DFT results

Crystal & Symmetry & Method & K$_0$ [GPa] \\
\hline
monoclinic Li$_5$SbO$_5$ & C2/m & r2SCAN & 103 \\